monoclinic HfO2 in P2_1/c, Nb_Hf-O_i complex, charge 0, spin 1/2, about C1 symmetry, nucleus: Hf with 8 O at 2.06 to 2.34 Å, 2.11 Å from the atom with the most spin; DD-PBE0 on HSE06 geometries (remark: this charge is never the stable one; the isotropic part lacks core polarization); ¹⁷⁷Hf Fermi contact hyperfine interaction -26.2 MHz; dipolar ¹⁷⁷Hf hyperfine coupling constant T (A∥ = a_iso + 2T) -0.60 MHz